Crystal, System, Theory, Remark, Result
aqueous cleavage of the Si-O bond of SiH2(OH)-OSiH3 (a cluster model of hydrogen silsesquioxane) by acid hydrolysis with H3O⁺, "3 further explicit waters, etchant at 1 mol/L, associative path", PBE0-D3(BJ)/SMD//B3LYP-D4, "this method missed its lab check; probably too high, as the hydronium must stay beside the bond", "G_rel of the reactant complex (RC) at 25 °C, with the infinitely separated reactants set to zero 27.5 kJ mol⁻¹; relative Gibbs energy of the intermediate adduct (25 °C, separated reactants taken as zero) 77.5 kJ mol⁻¹; G(product complex) − G(separated reactants) at 25 °C 47.4 kJ mol⁻¹"
gaseous ReCl, name: rhenium monochloride, binary-encounter-Bethe (BEB) theory on Hartree-Fock orbitals with an ωB97M-V threshold, not checked against measurements; its ionization threshold is unsure; Hartree-Fock's electronic state may differ from DFT's; a ground state's spin is unsure, maximum total electron-impact ionization cross section 8.42 Å²; position of the maximum in the electron ionisation cross-section 66 eV
reaction Ru(cyclo[C(C(CH3)2)CHCHC(CH3)CHCH])(chd)* → Ru(chd)* + cyclo[C(C(CH3)2)CHCHC(CH3)CHCH]* on Ru(0001), "chd: 1,3-cyclohexadiene", harmonic transition-state theory on rev-vdW-DF2, this method missed its lab check on barriers; a bond is so stretched that an adsorbate may be little more than its pieces; the path may not begin at the reactant's pose; no saddle was found on the path, base-10 logarithm of the forward reaction rate constant in s⁻¹ at 200 °C 13.0; base-10 logarithm of the forward reaction rate constant in s⁻¹ at 300 °C 13.1; base-10 logarithm of the forward reaction rate constant in s⁻¹ at 400 °C 13.1
oxygen-deficient antipolar Pbca Hf0.5Zr0.5O2 with cation fractions of 6.25% Al and 6.25% Ga compensated by vacancies at 3.12% of the oxygen positions, "stress-free, one quasi-random Hf14Zr14Al2Ga2O62 cell", r2SCAN+rVV10, -, CN_eff(Ga) 4.8; mean bond distance of Ga to its bonded neighbours 1.952 angstrom; CN_eff(O) 3.3; mean bond distance of O to its bonded neighbours 2.104 angstrom
single In atom on suspended single-layer 1T-HfSe2 with one V_Se in the top face, -, r2SCAN+rVV10, not checked against measurements; assumes that the spin changes freely, "through-layer migration barrier for an atom landing on the upper face, relative to its landing site 3.01 eV; crossing barrier from the lower face to the upper face, with the landed adatom as initial state 2.68 eV"
amorphous Si3N4 with 4.3 NH2 and 4.3 NH per nm², "reaction Ru(tmm)(CO)3 → Ru(tmm)(CO)2* + CO (Ru(tmm)(CO)3 = tricarbonyl(trimethylenemethane)ruthenium) at a full inhibitor layer of butylamine (bound by BuNH2 → C4H11N*; 1.7 per nm²), less one molecule per cell,, 1.16 nm² cell", ωB97M-V//r2SCAN+rVV10, not checked against measurements; its edge-sharing tetrahedra may be unusually reactive; one patch of a glass that a learned potential made; other bonds change too; the slab has a lower form, "final-state energy with products adsorbed, relative to reactants at infinite separation -0.27 eV; ΔE_rxn (separated reactants → separated products) 0.00 eV"
hydroxylated (0001) slab of wurtzite ZnO (bridging OH: 5.6 nm⁻²), "surface O atom (bonded to 2 H and Zn; donating 2 H bonds to O; 0.6 Å above the adsorbate-free surface's top heavy atom) beside reacted BCl3 (split into BCl (on O) and 2 × Cl (on Zn)), coverage 0.92 per nm²", r2SCAN ΔSCF on r2SCAN+rVV10 geometries, "its lab check passed, but had no case like this; the slab has an unscreened polarization field; other products may be lower", O 1s core-level shift from the substrate line (final-state part only) 1.85 eV
polar orthorhombic (Pca21) ZrO2 with Gd on 6.25% of the cation sites and Ta on 6.25% of the cation sites, "stress-free, one quasi-random Zr28Gd2Ta2O64 cell, uniform polarization reversal through the tetragonal structure", HSE06 on r2SCAN+rVV10 geometries, 4f levels left out, computed energy band gap (at the transition state) 5.43 eV
gamma′-Ni4N, -, RPBE//rev-vdW-DF2, not checked against measurements, harmonic formation free energy at 200 °C relative to solid Ni and gaseous N2 at 1 bar 0.210 eV per atom; harmonic formation free energy at 300 °C relative to solid Ni and gaseous N2 at 1 bar 0.220 eV per atom; harmonic formation free energy at 400 °C relative to solid Ni and gaseous N2 at 1 bar 0.229 eV per atom
low quartz (SiO2), "phosphorus-gallium pair (P_Si–Ga_Si), charge -1, spin 1/2, about C1 symmetry, nucleus: O with 2 Si at 1.62 Å, 4.13 Å from the atom with the most spin", DD-PBE0 on HSE06 geometries, this charge is never the stable one, isotropic hyperfine parameter a for ¹⁷O -5.00 MHz; uniaxial hyperfine constant b of the oxygen-17 nucleus (A∥ = a + 2b) -1.64 MHz; ¹⁷O nuclear quadrupole coupling e²Qq/h -5.04 MHz; ∫(ρ↑ − ρ↓) dV over the atom's Voronoi cell 0.009 electrons
"Ca–Ru pair (neutral atoms, isolated)", "lowest electronic state found, head-on collision, by centre-of-mass energy", scalar-relativistic LDA, not checked against measurements, distance of closest approach at 1000 eV 0.575 angstrom; distance of closest approach at 3000 eV 0.3947 angstrom
[VOF(OH)(H2O)3]⁺ cation in water, "distorted octahedral, singlet", ωB97M-V/SMD//B3LYP-D4 with no outer waters, -, vanadium–fluorine Wiberg bond order (WBO) 0.73; WBI for the terminal V–oxo bond 2.17; V–OH Wiberg bond index 1.09; lowest Wiberg index between vanadium and an aqua ligand 0.16; largest V–water Wiberg bond order 0.32
amorphous Al2O3 surface with OH at an areal density of 7.2 nm⁻², "C atom (bonded to 2 H, C and S) of intact adsorbed EtSH, coverage 0.90 per nm²", HSE06 ΔSCF on r2SCAN+rVV10 geometries, "not checked against measurements; one small patch, and a learned potential made the glass; the surface is metastable, as it has a lower form", "core-level C 1s binding-energy shift (relative to C bonded to 2 H, C and S in gaseous EtSH) -0.22 eV"
native copper oxide modeled as Cu2O(100) with 5.6 bridging OH nm⁻², "reaction C2H3O2* + H2O → AcOH + OH* at a full inhibitor layer of acetic acid (bound by AcOH + OH* → C2H3O2* + H2O; 5.6 per nm²), 1.43 nm² cell", optB88-vdW//r2SCAN+rVV10, r2SCAN+rVV10 missed its lab check on layers' densities and losses; the reference surface relaxed to a lower form, "final-state energy with products adsorbed, relative to reactants at infinite separation -0.54 eV; ΔE_rxn (separated reactants → separated products) 0.30 eV; product desorption energy 0.85 eV"
"Zn-O bond cleavage in Zn(OH)(H2O)2-OSn(OH)3 (a cluster model for In, Ga, Zn or Sn oxides such as IGZO or ITO) by aqueous HF", "3 further explicit waters, etchant at 1 mol/L, a path on which the metal first binds the new group", ωB97M-V/C-PCM//B3LYP-D4, "this method missed its lab check; includes the metal's uptake of water; the metal may hold too few waters; forms with a further bridge, which can be much lower, were left out", "G_rel of the reactant complex (RC) at 25 °C, with the infinitely separated reactants set to zero -100.7 kJ mol⁻¹; Gibbs energy of activation Δ‡G for TS1 measured from the isolated reactants (formation of the Zn-F bond, 25 °C) -88.1 kJ mol⁻¹; Gibbs free energy of the intermediate (bond intact, new non-water ligand on the metal) relative to the separated reactants at 25 °C -120.2 kJ mol⁻¹; G_rel(TS2) at 25 °C (Zn–O bond rupture, isolated reactants = 0) -70.3 kJ mol⁻¹; G(product complex) − G(separated reactants) at 25 °C -89.0 kJ mol⁻¹"
low-density amorphous structure of InGaZnO4 at 4.75 grams per cubic centimetre, "O atom (neighbours Ga at 1.86 Å (which has 4 O), Ga at 1.95 Å (4 O), In at 2.05 Å (5 O)), defect-free, quenched sample 1, 1 eV broadening, energy scale calibrated to ZnO's measured peak", r2SCAN with half a core hole, such values missed their lab check; a learned potential made the glass, photon energy at which the O K-edge absorption cross section first reaches 0.25 Mb 532.02 eV; normalized first moment of the O K-edge XAS spectrum over 528–548 eV 538.84 eV; location of the 1st of 2 maxima in the O K-edge absorption cross-section 535.7 eV; position of the 2nd of 2 oxygen K-edge absorption peaks 538.3 eV